## Sc2VO5 (space group P1)
r2SCAN+U results
computed band gap: 0.89 eV

## Sc3Co2Ga9 (space group Immm, No. 71)
r2SCAN results
calculated density: 6.63 g/cm3
ΔE vs. competing phases: 32 meV/atom
cohesive energy E_c: 3.85 eV per atom
density of states at the Fermi level: 0.19 per eV per atom

## TaMnGe (space group P-62m)
r2SCAN results
remark: the magnetic order is undecided
largest site-resolved magnetic moment: 3.02 μB
saturation magnetization: 0.21 T
Fermi-level spin polarization magnitude: 22 %
energy gain of the FM state over the most stable alternative spin configuration: -71 meV per magnetic atom

## AgGaTeSe (space group I212121)
r2SCAN results
ion-clamped dielectric constant (r²SCAN): 8.82

## Ag2MgGeO4(1 0 0) (space group I-4, No. 82)
HSE06, as a correction to r2SCAN+rVV10 results
ionization potential from the HSE06 hybrid functional: 7.53 eV
E_vac − E_C (HSE06): 5.55 eV

## TiCu3Al (space group R-3m)
r2SCAN results
calculated density: 6.68 g/cm3
ΔE vs. competing phases: 111 meV/atom
cohesive energy E_c: 4.15 eV per atom
density of states at the Fermi level: 0.48 per eV per atom

## Sr2Pd (space group Pnma, No. 62)
r2SCAN results
average volume per atom: 32.7 Å³ per atom

## ordered RhSn0.5Ge0.5 (space group P21, No. 4), He interstitial
r2SCAN results
binding energy of a single interstitial He atom: -2.90 eV
change in cell volume induced by one extra helium atom: 23.9 Å³
net cell magnetic moment change ΔM for one added He atom: 0.00 μB

## tetragonal barium magnesium disilicate(0 0 1)
r2SCAN results
surface energy: 0.98 J/m²

## Hf2RuAl3(11-20) (space group P63/mmc, No. 194)
r2SCAN results
surface energy: 2.04 J/m²

## Li3GdBr6 (space group C2), (10-1) surface
r2SCAN+rVV10 results
energy of adsorption of CO using the density functional chosen for this attempt: -0.449 eV
bond length of adsorbed CO: 1.122 angstrom

## CuCrF6 (space group R-3, No. 148)
r2SCAN+U results
shear modulus: 49 GPa
elastic modulus: 114 GPa

## Hf5Sn2 (space group C2/m)
r2SCAN results
remark: 63% if the elements aren't told apart
fraction of the Wulff shape covered by the predominant {hkl} family: 34 %

## olivine-type lithium cobalt arsenate
r2SCAN+rVV10 results
largest site-resolved magnetic moment: 2.55 μB
saturation magnetization: 0.00 T
energy gain of the FM state over the most stable alternative spin configuration: -20 meV per magnetic atom

## Cu2TiAl (space group Fm-3m), (110) surface
RPBE results
E_ads(N) from RPBE: -1.91 eV

## Hf4SiC2 (space group Cmcm)
r2SCAN results
computed band gap: 0.00 eV